Computed values

Calculations on Sr$_{2}$NiGe (R3m) with LDA yield a DOS within ~0.2 eV of E$_{F}$ of 0.871 states/eV per atom and an avg. Fermi velocity v$_{F}$ of 2.426 10⁵ m/s. Calculations on TaNb$_{2}$W$_{8}$ (001) (C2/m) (20.6 Å thick film) with vdW-DF-cx yield a DOS within ~0.2 eV of E$_{F}$ of 0.625 states/eV per atom. With LDA, we obtain for Zr$_{2}$Ni$_{7}$ (001) (C2/m) (6.0 Å thick film) a DOS within ~0.2 eV of E$_{F}$ of 1.493 states/eV per atom. With WC, we obtain for a (110)-oriented film of Sr$_{3}$MgIn$_{2}$ (film thickness ~9 Å) a DOS within ~0.2 eV of E$_{F}$ of 0.949 states/eV per atom. Calculations on Ta$_{2}$Nb (10$\bar{1}$0) (P$\bar{3}$m1) (16.1 Å thick film) with SCAN yield a DOS within ~0.2 eV of E$_{F}$ of 1.345 states/eV per atom. Calculations on the (100) surface of RuIr2Cu2Al4 (I-4m2) (6.1 Å film) with HSE06 yield a DOS within ~0.2 eV of E$_{F}$ of 0.278 states/eV per atom. With r2SCAN, we obtain for ordered Ta$_{0.5}$Nb$_{0.5}$Ge$_{2}$ (100) (C2/m) (8.5 Å thick film) a DOS within ~0.2 eV of E$_{F}$ of 0.407 states/eV per atom. Calculations on Fe$_{4}$CoGa$_{2}$ (0001) (R$\bar{3}$m) (5.8 Å thick film) with PBEsol yield a DOS within ~0.2 eV of E$_{F}$ of 0.927 states/eV per atom, a spin polarization near the Fermi level of -68.60 % and a largest local spin magnetic moment μ$_{spin}$ of 2.581 μ_B. Calculations on the (110) surface of RuPtNiAl3 (P4mm) (6.4 Å film) with HISS (remark: doubtful) yield a DOS within ~0.2 eV of E$_{F}$ of 0.208 states/eV per atom. Calculations on HgIrCl$_{6}$ (C2) with BEEF-vdW yield a DOS within ~0.2 eV of E$_{F}$ of 0.730 states/eV per atom, a spin polarization near the Fermi level of -49.08 % and a largest local spin magnetic moment μ$_{spin}$ of 0.490 μ_B. Calculations on Ir$_{2}$Co$_{5}$ (001) (C2/m) (11.2 Å thick film) with r2SCAN (remark: doubtful: two programs disagree under PBEsol) yield a DOS within ~0.2 eV of E$_{F}$ of 0.777 states/eV per atom. Calculations on Ca$_{6}$Mg$_{5}$Al (100) (Immm) (8.2 Å thick film) with r2SCAN yield a DOS within ~0.2 eV of E$_{F}$ of 0.796 states/eV per atom. Calculations on a (101) film of Pt4Ag (about 10 Å thick ({531} on the underlying cubic axes), with Pd for the outermost Pt) with PBEsol yield a DOS within ~0.2 eV of E$_{F}$ of 1.472 states/eV per atom. Calculations on V$_{2}$WFe (110) (Fm$\bar{3}$m) (8.3 Å thick film) with HSE06 (remark: doubtful) yield a DOS within ~0.2 eV of E$_{F}$ of 0.521 states/eV per atom. With LDA, we obtain for ZrTiSi (I4/mmm) a DOS within ~0.2 eV of E$_{F}$ of 0.931 states/eV per atom. Calculations on HfAuN (Pmmn) with LDA yield a DOS within ~0.2 eV of E$_{F}$ of 0.158 states/eV per atom.